DFT results

We ran GGA-PBEsol on Ti5TaSiC3 (space group P3m1) and found that its density of states within about 0.2 eV of the Fermi level is 0.665 states/eV per atom.

We ran HSE06 on Au₈Mo (space group I4/mmm, tetragonal) and found that its density of states within about 0.2 eV of the Fermi level is 0.367 states/eV per atom, its spin polarisation near the Fermi level is -13.57 % and its largest spin moment on one atom is 2.924 μB.

When Mo₂Nb₂CN₂ (space group Imm2, orthorhombic) is calculated with HSE06, the density of states within about 0.2 eV of the Fermi level is 0.297 states/eV per atom.

When PtRh₆ (space group C2/m, monoclinic) (+0.8% uniaxial strain along [010]) is calculated with HSE06, the density of states within about 0.2 eV of the Fermi level is 0.898 states/eV per atom, the energy relative to the unstrained cell is 0.904 meV/atom and the uniaxial stress, positive in tension is 2.659 GPa.

When Hf₂O₃ (space group C2/m, monoclinic) (+1.5% uniaxial strain along [010]) is calculated with vdW-DF3-opt1, the density of states within about 0.2 eV of the Fermi level is 0.363 states/eV per atom.

We ran GGA-PBEsol on AlW (space group I4₁/amd, tetragonal) and found that its density of states within about 0.2 eV of the Fermi level is 0.451 states/eV per atom.

When TaSi₃CGe₃ (space group P3m1, trigonal) is calculated with HSE06, the density of states within about 0.2 eV of the Fermi level is 0.212 states/eV per atom.

When NaAlSi (space group P4/nmm) (+2% biaxial strain in the (001) plane) is calculated with PBEsol+D3(BJ), the density of states within about 0.2 eV of the Fermi level is 0.142 states/eV per atom, the energy relative to the unstrained cell is 5.233 meV/atom and the mean in-plane stress, positive in tension is 2.158 GPa.

When Hg₂Au₂La (space group I4/mmm, tetragonal) is calculated with PBEsol+D3(BJ), the density of states within about 0.2 eV of the Fermi level is 0.507 states/eV per atom.

We ran r²SCAN on AlGa₄N₂As₃ (space group R3m, rhombohedral) (+2% biaxial strain in the (0001) plane, other dimensions held) and found that its density of states within about 0.2 eV of the Fermi level is 0.062 states/eV per atom, its energy relative to the unstrained cell is 9.280 meV/atom and its mean in-plane stress, positive in tension is 4.045 GPa.

When Y2AuMg (space group Fm-3m) (-2% biaxial strain in the (111) plane) is calculated with WC, the density of states within about 0.2 eV of the Fermi level is 0.847 states/eV per atom and the mean Fermi velocity is 3.364 10⁵ m/s.

We ran HSE12s on Lu₄AsTe₃ (space group Cmmm, orthorhombic) (at 1.5 GPa) and found that its density of states within about 0.2 eV of the Fermi level is 0.339 states/eV per atom.